Computed values

[r2SCAN (VASP)] SiC (F-43m), Bi_Si at the (111) intrinsic stacking fault, charge +1, relative to its site in the bulk on the polar fault's lower-energy side (remark: not checked against measurements; uncertain by about 0.01 eV from the potential step across the fault): site energy at 0.3 Å from the fault center toward the cation face (hexagonal stacking) = 0.113 eV, relative defect energy ΔE at a hexagonal (h) site 2.2 Å from the fault mid-plane towards the anion-polar face = 0.186 eV, relative energy of the site with local cubic stacking 2.8 Å from the fault midplane on the cation-face side = 0.060 eV, site energy at 4.7 Å from the fault center toward the anion face (cubic stacking) = 0.257 eV, site energy at 12.3 Å from the fault center toward the anion face (cubic stacking) = 0.245 eV